[PET-OMat-S (machine-learned potential)] Ti2Ni2SiGe in P21/m, at 8 GPa: volume = 13.0 Å³ per atom
[SevenNet-0 (machine-learned potential)] Cu₂UGe₂ in I4/mmm, tetragonal: volume = 16.9 Å³ per atom
[PET-MAD-S 1.6 (machine-learned potential)] RbGaHf2O6 in P4/mmm, at 7.5 GPa: volume = 13.9 Å³ per atom
[MACE-MPA-0 (machine-learned potential)] PdPtGe₂Si₂ in R3̄m, rhombohedral: volume = 17.6 Å³ per atom
[MACE-MPA-0+D3(BJ) (machine-learned potential)] TiZnMgO₄ in Cm, monoclinic: volume = 11.9 Å³ per atom
[OFR2] Pb₄Ge₃Sn in Amm2, orthorhombic, at 1 GPa: volume = 32.1 Å³ per atom
[HSE06+D3] CSe2 in P42/mnm: volume = 35.6 Å³ per atom
[DFT-r2SCAN] BaPb3 in R-3m, -1.6% biaxial strain in the (0001) plane: volume = 33.4 Å³ per atom